First-principles data

Task: estimate the MACE-MPA-0 (machine-learned potential) result for corundum V2O3 ((10-10) biaxial strain, ε = -3%).
Answer: lowest optical phonon at the zone centre (negative if imaginary) 170.2 cm⁻¹

Q: What does PBEsol give for tetragonal CdBeGe2As4 (I-42m)?
A: The lowest optical phonon at the zone centre (negative if imaginary) is 60.51 cm⁻¹.

Q: What does r2SCAN+D3(BJ)-ATM give for Al2ZnO4 spinel (Fd-3m) ((110) biaxial strain, ε = -3%)?
A: The lowest optical phonon at the zone centre (negative if imaginary) is 196.4 cm⁻¹, the mean electronic relative permittivity is 3.195 and the long-wavelength refractive index (mean over directions) is 1.787.
Experimentally, unstrained Al2ZnO4 (gahnite, Fd-3m) has a refractive index of 1.8 (at 589 nm, approximate value).

Q: What does PET-OMat-S (machine-learned potential) give for tetragonal Pd5CdAs (P4/mmm)?
A: The lowest optical phonon at the zone centre (negative if imaginary) is 80.50 cm⁻¹.